{"formula": "diamond cubic Si", "sg": "Fd-3m, no. 227", "case": "C_i-Sb_Si pair, charge +1, atom: C with 3 Si at 1.73 to 1.81 Å, part of the defect", "xc": "r2SCAN ΔSCF", "remark": "such values missed their lab check; one k-point can split like atoms by about 0.3 eV", "C 1s binding energy minus that of carbon substituting for silicon in charge state 0 [eV]": -2.15, "initial-state C 1s binding-energy shift with respect to the C_Si defect with charge 0 [eV]": -2.21, "final-state component of the C 1s CLS (vs. C_Si with q = 0) [eV]": 0.06}
{"formula": "dried amorphous SiO2, with strained, exposed Si and 1.4 free OH per nm²", "case": "C atom (in C5H7O2; bonded to 3 H and C; C-C 1.49 Å) of reacted acetylacetone (enol) (split into C5H7O2 (on Si) and H (on O)), coverage 0.69 per nm²", "xc": "r2SCAN ΔSCF on r2SCAN+rVV10 geometries", "remark": "not checked against measurements; one small patch, and a learned potential made the glass; the surface is metastable, as it has a lower form; other products may be lower", "C 1s BE shift from Hacac vapor (reference atom: C bonded to 3 H and C, heavy-neighbor distance 1.50 Å) [eV]": 0.21, "initial-state part of the C 1s shift (relative to C bonded to 3 H and C in gaseous Hacac, 1.50 Å from its heavy neighbour) [eV]": 1.03, "final-state (screening) part of the C 1s shift (relative to C bonded to 3 H and C in gaseous Hacac, 1.50 Å from its heavy neighbour) [eV]": -0.82}
{"formula": "4H-SiC", "case": "B_Si, 4H polytype, charge -1, on the Si site with 4 C at 1.89 to 1.90 Å, atom: C with 1 B at 1.78 Å and 3 Si at 1.88 Å, 1.8 Å from the defect", "xc": "r2SCAN ΔSCF", "remark": "such values missed their lab check", "C 1s XPS chemical shift vs. the equivalent site in the defect-free crystal [eV]": -0.66, "C 1s core-level binding energy shift relative to the average over C sites in the perfect crystal [eV]": -0.69, "initial-state C 1s binding-energy shift with respect to the corresponding site in the pristine crystal [eV]": -0.60, "ΔE_B(C 1s) due to final-state effects (vs. the same site in the pristine host) [eV]": -0.06}
{"formula": "pristine Ir(111)", "case": "C atom (bonded to 3 F and C) of intact adsorbed CF3COOH, coverage 0.98 per nm²", "xc": "PBEsol ΔSCF on r2SCAN+rVV10 geometries", "remark": "not checked against measurements", "ΔBE(C 1s) vs. C bonded to 3 F and C in CF3COOH(g) after adding Φ of the adsorbate-free surface [eV]": -2.48}